Computed values

According to RPBE ΔSCF on r2SCAN+rVV10 geometries, a C atom (bonded to 3 H and C; one of 2 alike) of intact adsorbed SiMe3(NEt2) on adsorbate-free Mo (110) facet (adsorption density 0.89 nm⁻²) (remark: its lab check passed, but had no case like this; the hole is probably overscreened in this small cell; a charge-transfer final state, so the main line may lie higher) has a C 1s core-level binding energy relative to EF (calibrated against one experimental peak) of 285.55 eV.